First-principles data

K3NaMo2O8 in P-3m1 was studied in DD-r2SCANH, where its theoretical energy band gap equals 8.26 eV.

Within HSE12, NaGaS2 in P-3m1 is found to have a theoretical energy band gap of 2.87 eV.

Bi6WO12 in R-3 ([1-100], [11-20] shear strain component = +4.5%) was studied in B1WC, where its theoretical energy band gap equals 3.37 eV.

Within hybrid DFT (HSE06), Ge3Sb2Se2Te4 in R3m is found to have a theoretical energy band gap of 0.21 eV.

Within PBEsol+DMFT, VAl in P21/m is found to have a theoretical energy band gap of 0.00 eV.

Within MVS, ScMn2Si2 in I4/mmm (lattice fixed to that of ErMn2Si2) is found to have a theoretical energy band gap of 0.00 eV.

Experiment gives unstrained ZrS (NaCl type, Fm-3m) a band gap of 0 eV (a metal, no gap). Within optB88-vdW, ZrS in P4/nmm (+0.8% (110) biaxial strain) is found to have a theoretical energy band gap of 0.00 eV.

Within DD-RSH-CAM, Rb2GeSeTe in P21/m (on the lattice of K2GeSeTe) is found to have a theoretical energy band gap of 1.76 eV.

Within hybrid DFT (HSE06), AgScSe2 in I-42d (lattice fixed to that of AgInSe2) is found to have a theoretical energy band gap of 2.67 eV.

Within hybrid DFT (HSE06), TaCo2P2 in P-3m1 is found to have a theoretical energy band gap of 0.00 eV.

BaPbO3 in R3m was studied in hybrid DFT (HSE06), where its theoretical energy band gap equals 0.00 eV.

Cu3SeS in R3 was studied in r2SCAN+SOC, where its theoretical energy band gap equals 0.00 eV.

LiAgTe in P-6m2 was studied in hybrid DFT (HSE06), where its theoretical energy band gap equals 0.63 eV.

PtTiCu2 in Cmmm was studied in HISS, where its theoretical energy band gap equals 0.00 eV.

Within RS-DDH, RbMgSbI6 in P312 (at p = 6 GPa) is found to have a theoretical energy band gap of 3.12 eV.

Within PBEsol+D3(BJ), LuCuO2 in P63/mmc (-1% (10-10) biaxial strain) is found to have a theoretical energy band gap of 2.47 eV.

Within hybrid DFT (HSE06), BSi2Sb in I-42d (remark: doubtful) is found to have a theoretical energy band gap of 0.24 eV.

InGa3P4 in P3m1 (-3.6% (10-10) biaxial strain) was studied in r2SCAN0, where its theoretical energy band gap equals 2.12 eV.

Ba2TlTaO6 in Fm-3m (under uniaxial strain of -1.6% in the [001] direction) was studied in DFT-PBEsol, where its theoretical energy band gap equals 2.57 eV.

Rb2NaNbSe4 in I-42m was studied in HISS, where its theoretical energy band gap equals 2.84 eV.

Within DFT (LDA), CuInAg in P21/m (lattice fixed to that of CuInSn) is found to have a theoretical energy band gap of 0.00 eV.

Experiment gives AgInGeSe4 (tetragonal) a band gap of 1.58 eV. AgInGeSe4 in I-4 was studied in hybrid DFT (HSE06), where its theoretical energy band gap equals 1.91 eV.

Within DSH, Ca2Mg4TeS5 in C2/m is found to have a theoretical energy band gap of 3.05 eV.

Within r2SCAN-L, BaZn3Ga in I4mm is found to have a theoretical energy band gap of 0.00 eV.

Measurements on unstrained Ga2Se3 (phase not stated) find a band gap of 1.98 eV. Ga2Se3 in Imm2 (lattice fixed to that of Ga2S3) was studied in AM05, where its theoretical energy band gap equals 0.72 eV.

Cd2Al2Se3Te2 in P-3m1 was studied in vdW-DF3-opt2, where its theoretical energy band gap equals 0.88 eV.

Within hybrid DFT (HSE06), PdCuZn2 in P4/mmm is found to have a theoretical energy band gap of 0.00 eV.

ZnSiN2 in R3m was studied in hybrid DFT (HSE06), where its theoretical energy band gap equals 2.06 eV.

Rb3NbSeTe3 in R3m (+1.2% biaxial strain in the (0001) plane) was studied in GLLB-SC, where its theoretical energy band gap equals 2.29 eV.

Within HSEsol, CuSi in Immm is found to have a theoretical energy band gap of 0.00 eV.

Ca4TeO3 in Pm-3m was studied in PBEsol0, where its theoretical energy band gap equals 4.17 eV.

Within GW (G0W0 from PBE), Sc2Ti2O7 in C2/m is found to have a theoretical energy band gap of 5.84 eV.